Computed values

Q: What does WC give for Sc2AsSe (P4/mmm)?
A: The electronic density of states near the Fermi level (within about 0.2 eV) is 0.411 states/eV per atom and the mean Fermi speed is 6.019 10⁵ m/s.